DFT results

We ran DFT (r2SCAN) on a neutral boron vacancy (V_{B}) in AlB2-type TaB2 (24-atom supercell) and found that its mean radial displacement of the defect's first coordination shell (positive outward) is -0.018 Å and its largest displacement of a host atom is 0.033 Å. We ran DFT (PBEsol) on a neutral Ga-on-As antisite in CuAu-ordered Ga2PAs (P-4m2) (32-atom cell) and found that its mean radial displacement of the defect's first coordination shell (positive outward) is -0.010 Å and its largest displacement of a host atom is 0.090 Å. We ran DFT (PBEsol) on neutral antisite gallium on the copper sublattice (Ga_{Cu}) in chalcopyrite CuGaSe2 (32-atom supercell) and found that its mean radial displacement of the defect's first coordination shell (positive outward) is 0.123 Å and its largest displacement of a host atom is 0.125 Å. We ran DFT (PBEsol) on a neutral Cl vacancy (site 2 of 2) in K4Cl3Br (R-3m) (under +1% of biaxial strain in the (0001) plane ({111} on the underlying cubic axes), 32-atom cell) and found that its mean radial displacement of the defect's first coordination shell (positive outward) is 0.040 Å and its largest displacement of a host atom is 0.040 Å.